Calculated properties

[DFT-r2SCAN] Cd₂PbSnSeTe₃ (Pm, no. 6) (remark: doubtful): ε_s = 18.9
[rMGGAC] SiSe₂ (Ibam, no. 72): calculated band-gap energy = 2.44 eV; vs observed: SiSe2 (phase not stated): band gap = 2.4 eV
[DFT-r2SCAN] NiPdMg₂ (P4/mmm, no. 123): lowest Γ-point phonon frequency excluding acoustic modes (imaginary reported as negative) = 114.1 cm^-1
[optB88-vdW] ordered KIn₀.₅Ga₀.₅S₂ (I4̄, no. 82): m_e* = 0.34 mₑ
[DFT (LDA)] MoWIrNi (Fmmm): calculated band-gap energy = 0.00 eV
[TM] CoScC₂ (Amm2, no. 38) (remark: doubtful): avg. Fermi velocity v_F = 2.291 10⁵ m/s
[DFT-r2SCAN] VTi₂Si₂ (P4/mbm, no. 127): electrical resistivity at 300 K = 21.8 uOhm cm
[MACE-MPA-0+D3(BJ) (machine-learned potential)] Mg2Cd5Te7 (R3m): E_f = -0.48 eV atom⁻¹
[EAM (force field)] CuNiCo (P4mm, no. 99): cell volume per atom = 11.3 Å³/atom
[DFT-PBEsol] PbMg₂SiP₄ (I4̄, no. 82): lowest Γ-point phonon frequency excluding acoustic modes (imaginary reported as negative) = 79.92 cm^-1
[mBEEF] Hf2CrAuC (P4/mmm), at 4 GPa: DOS within ~0.2 eV of E_F = 0.524 states/eV per atom
[DFT (LDA)] Cu2InGaSe3S (Cm) (remark: doubtful: it includes the strain energy of another functional's geometry): mixing enthalpy with respect to I4̄2m Cu₂InGaS₄ and I4̄2m Cu₂InGaSe₄ = 1.462 meV/atom